First-principles data

Formula, Case, Functional, Remark, Change in vacuum-level offset upon doping (positive-polarization face minus negative-polarization face) [eV]
isolated slab with 6 metal-atom layers built from bulk ferroelectric Pca21 Hf0.5Zr0.5O2 in the (001) orientation, "polar c axis, alternate Hf and Zr layers, 1 × 2 in-plane cell, OH⁻/H⁺ passivation (2 of each, OH⁻ on the positive face, H⁺ on the negative face), 1 Ba-for-Hf substitution and 1 O vacancy per 53 Å² cell, dopants in the middle of the film", LDA on r²SCAN+rVV10 geometries, not checked against measurements; includes a rearrangement of a face; sensitive to the arrangement of H; its sign can depend on which middle layer the dopants took, -0.42